Simulation summary

Within r2SCAN, Sc6P5Se (C2/m) is found to have a shortest Sc–P distance of 2.60 angstrom and a shortest Sc–Se distance of 2.74 angstrom.

Na2CeGeSe4 (P2/m) was studied in r2SCAN+rVV10, where its shortest Ce–Se distance equals 2.81 angstrom, its shortest Ge–Se distance equals 2.81 angstrom and its shortest Na–Se distance equals 3.00 angstrom.

K2Co3ScF12 (C2/m) was studied in r2SCAN+U, where its shortest Co–F distance equals 1.89 angstrom, its shortest Sc–F distance equals 2.00 angstrom and its shortest K–F distance equals 2.75 angstrom.

Within r2SCAN+rVV10, CsBiGeI6 (P312) is found to have a shortest Ge–I distance of 3.00 angstrom, a shortest Bi–I distance of 3.08 angstrom and a shortest Cs–I distance of 3.76 angstrom.